Calculated properties

Cl-transfer step from adsorbed RuCl2(CO) to the Ru(0001) surface, RuCl2(CO)* → RuCl(CO)* + Cl*; harmonic transition-state theory on rev-vdW-DF2 (remark: this method missed its lab check on barriers; the saddle is mainly another motion than the bond's breaking); log10 of the forward rate coefficient in s⁻¹ at 200 °C 11.9; log10 of the forward rate coefficient in s⁻¹ at 300 °C 12.1; log10 of the forward rate coefficient in s⁻¹ at 400 °C 12.2; log10 of the backward rate constant in site⁻¹ s⁻¹ at 300 °C and unit coverages 5.6
elementary step Mo(NH2)F6* → MoF6* + NH2* on the Mo/N termination of β-Mo2N(001); harmonic transition-state theory on r2SCAN+rVV10//rev-vdW-DF2 (remark: the same calculation in rev-vdW-DF2 missed its lab check on barriers; may include the slab's own magnetism; the barrier may be too low, as DFT didn't follow the whole path); log10 of the forward rate coefficient in s⁻¹ at 200 °C 9.6; log10 of the forward rate coefficient in s⁻¹ at 300 °C 10.3; log10 of the forward rate coefficient in s⁻¹ at 400 °C 10.8; log10 of the backward rate constant in site⁻¹ s⁻¹ at 300 °C and unit coverages 4.3
the reaction Ni(CH2CHCH2)(CH2CHCH)* → Ni(CH2CHCH2)* + CH2CHCH* on Si-terminated NiSi2(111); harmonic transition-state theory on optB88-vdW//rev-vdW-DF2 (remark: the same calculation in rev-vdW-DF2 missed its lab check on barriers); log10 of the forward rate coefficient in s⁻¹ at 200 °C 10.9; log10 of the forward rate coefficient in s⁻¹ at 300 °C 11.3; log10 of the forward rate coefficient in s⁻¹ at 400 °C 11.6; log10 of the backward rate constant in site⁻¹ s⁻¹ at 300 °C and unit coverages 7.1
surface reaction Ir(CH3)F5_ads → IrF5_ads + CH3_ads at the Al/Ir-terminated (110) surface of IrAl; harmonic transition-state theory on RPBE//rev-vdW-DF2 (remark: only an estimate, as no saddle converged); log10 of the forward rate coefficient in s⁻¹ at 200 °C -4.6; log10 of the forward rate coefficient in s⁻¹ at 300 °C -1.6; log10 of the forward rate coefficient in s⁻¹ at 400 °C 0.6; log10 of the backward rate constant in site⁻¹ s⁻¹ at 300 °C and unit coverages -8.6
surface reaction W(CH3)Br_ads → W(CH3)_ads + Br_ads on single-crystal W(110); harmonic transition-state theory on RPBE//rev-vdW-DF2; log10 of the forward rate coefficient in s⁻¹ at 200 °C 6.6; log10 of the forward rate coefficient in s⁻¹ at 300 °C 7.7; log10 of the forward rate coefficient in s⁻¹ at 400 °C 8.4; log10 of the backward rate constant in site⁻¹ s⁻¹ at 300 °C and unit coverages 7.5
CH2NH* → CH2N* + H* on the Al-terminated RuAl(100) surface; harmonic transition-state theory on RPBE//rev-vdW-DF2; log10 of the forward rate coefficient in s⁻¹ at 200 °C -3.3; log10 of the forward rate coefficient in s⁻¹ at 300 °C -0.4; log10 of the forward rate coefficient in s⁻¹ at 400 °C 1.7; log10 of the backward rate constant in site⁻¹ s⁻¹ at 300 °C and unit coverages -0.9; log10 of the reactive sticking probability at 300 °C -8.1
CH2OH(ads) → HCHO(ads) + H(ads) on hexagonal MoSi2(10-11) (Si termination); harmonic transition-state theory on r2SCAN+rVV10//rev-vdW-DF2 (remark: the same calculation in rev-vdW-DF2 missed its lab check on barriers; the surface itself rearranges); log10 of the forward rate coefficient in s⁻¹ at 200 °C 6.6; log10 of the forward rate coefficient in s⁻¹ at 300 °C 7.7; log10 of the forward rate coefficient in s⁻¹ at 400 °C 8.5
IrI* → Ir* + I* on the Si-terminated IrSi(011) surface (b < a < c setting); harmonic transition-state theory on rev-vdW-DF2 (remark: this method missed its lab check on barriers); log10 of the forward rate coefficient in s⁻¹ at 200 °C 6.5; log10 of the forward rate coefficient in s⁻¹ at 300 °C 7.5; log10 of the forward rate coefficient in s⁻¹ at 400 °C 8.2; log10 of the backward rate constant in site⁻¹ s⁻¹ at 300 °C and unit coverages 12.5
reaction Al(N(CH3)2)2(CH3O)* → Al(N(CH3)2)(CH3O)* + N(CH3)2* on Al-terminated Al3Ta(110); harmonic transition-state theory on rev-vdW-DF2 (remark: this method missed its lab check on barriers); log10 of the forward rate coefficient in s⁻¹ at 200 °C 4.7; log10 of the forward rate coefficient in s⁻¹ at 300 °C 6.4; log10 of the forward rate coefficient in s⁻¹ at 400 °C 7.6; log10 of the backward rate constant in site⁻¹ s⁻¹ at 300 °C and unit coverages 9.6; log10 of the reactive sticking probability at 300 °C 0.0
surface reaction CC(CF3)O_ads → CF3CO_ads + C_ads over Rh(111); harmonic transition-state theory on RPBE//rev-vdW-DF2; log10 of the forward rate coefficient in s⁻¹ at 200 °C 5.9; log10 of the forward rate coefficient in s⁻¹ at 300 °C 7.1; log10 of the forward rate coefficient in s⁻¹ at 400 °C 8.0; log10 of the backward rate constant in site⁻¹ s⁻¹ at 300 °C and unit coverages 6.9
decomposition of adsorbed Ta(NH)I to adsorbed Ta(NH) and adsorbed I on the nitrogen-terminated (10-11) face of ε-TaN; harmonic transition-state theory on RPBE//rev-vdW-DF2; log10 of the forward rate coefficient in s⁻¹ at 200 °C 6.8; log10 of the forward rate coefficient in s⁻¹ at 300 °C 7.8; log10 of the forward rate coefficient in s⁻¹ at 400 °C 8.5; log10 of the backward rate constant in site⁻¹ s⁻¹ at 300 °C and unit coverages 11.1
MoOBr* → MoO* + Br* on the Si-terminated Mo3Si(110) surface; harmonic transition-state theory on optB88-vdW//rev-vdW-DF2 (remark: the same calculation in rev-vdW-DF2 missed its lab check on barriers); log10 of the forward rate coefficient in s⁻¹ at 200 °C 5.9; log10 of the forward rate coefficient in s⁻¹ at 300 °C 7.0; log10 of the forward rate coefficient in s⁻¹ at 400 °C 7.8; log10 of the backward rate constant in site⁻¹ s⁻¹ at 300 °C and unit coverages 11.9